First-principles data

1. Ba4MgSbO8 (Cmmm, no. 65): r²SCAN logarithmic derivative of the magnetic moment with respect to volume 0.18, bulk modulus of elasticity 94.0 GPa
2. V2Se3 (P-1, no. 2): r²SCAN logarithmic derivative of the magnetic moment with respect to volume 0.40, bulk modulus of elasticity 66.7 GPa
3. Mo2CrPd8 (C2/m, no. 12): r²SCAN logarithmic derivative of the magnetic moment with respect to volume 0.79, bulk modulus of elasticity 192 GPa
4. TiMnGa4 (P4/mmm, no. 123): r²SCAN logarithmic derivative of the magnetic moment with respect to volume 3.06, bulk modulus of elasticity 88.7 GPa
5. ErMn2 (P63/mmc, no. 194): r²SCAN (remark: 4f moments left out) logarithmic derivative of the magnetic moment with respect to volume 0.70, bulk modulus of elasticity 57.5 GPa
6. Ca2Co3As4 (P-4m2, no. 115): r²SCAN logarithmic derivative of the magnetic moment with respect to volume 2.20, bulk modulus of elasticity 88.4 GPa
7. V2Co3Al (Cmmm): r²SCAN logarithmic derivative of the magnetic moment with respect to volume 0.75, bulk modulus of elasticity 202 GPa
8. LaCo2AlC (Cmcm, no. 63): r²SCAN logarithmic derivative of the magnetic moment with respect to volume 8.51, bulk modulus of elasticity 91.6 GPa
9. Cu3V(PO4)4 (Pm, no. 6): r²SCAN logarithmic derivative of the magnetic moment with respect to volume -0.02, bulk modulus of elasticity 58.3 GPa
10. Ba2Eu3Cu2Mn2O12 (I4/mmm, no. 139): r2SCAN+U logarithmic derivative of the magnetic moment with respect to volume 0.08, bulk modulus of elasticity 133 GPa
11. BaSrPdGa (R3m, no. 160): r2SCAN+rVV10 logarithmic derivative of the magnetic moment with respect to volume -3.93, bulk modulus of elasticity 17.2 GPa
12. La3Fe2Ga9 (Immm, no. 71): r²SCAN logarithmic derivative of the magnetic moment with respect to volume 0.53, bulk modulus of elasticity 74.6 GPa
13. Ce3AlCrS7 (P63, no. 173): r²SCAN logarithmic derivative of the magnetic moment with respect to volume 0.08, bulk modulus of elasticity 55.6 GPa
14. CrRuRhGa (F-43m, no. 216): r²SCAN logarithmic derivative of the magnetic moment with respect to volume 1.06, bulk modulus of elasticity 227 GPa
15. Ti2Fe2CoIrGa2 (P-4m2, no. 115): r²SCAN logarithmic derivative of the magnetic moment with respect to volume 17.1, bulk modulus of elasticity 201 GPa
16. L12 Fe3Ga: r²SCAN logarithmic derivative of the magnetic moment with respect to volume 0.56, bulk modulus of elasticity 173 GPa